We ran vdW-DF-cx on Ca10LiIn intermetallic (space group P-1, triclinic) (remark: doubtful) and found that its DOS near EF (about ±0.4 eV) is 1.028 states/eV per atom. We ran PBEsol on a neutral Ti-on-Ta antisite in TiTaCo4Pt2 (space group Pmm2) (32-atom cell) and found that its DOS near EF (about ±0.4 eV) is 0.836 states/eV per atom, its spin polarization ratio near the Fermi energy is -41.89 %, its total spin magnetic moment of the cell is 10.6 Bohr magnetons and its maximum spin magnetic moment on a single atom is 1.117 Bohr magnetons. We ran HSEsol on cesium ytterbium sulfide (CsYbS2) (space group P63/mmc, hexagonal) and found that its DOS near EF (about ±0.4 eV) is 0.625 states/eV per atom. We ran r2SCAN on Bi3Sb5P6Se2 (space group Cm) (remark: doubtful: it relaxed to a cell whose proportions differ from the given one's by over 8%) and found that its DOS near EF (about ±0.4 eV) is 0.288 states/eV per atom and its mixing energy relative to Bi4P3Se and Sb4P3Se in the Pm structure is -7.098 meV/atom.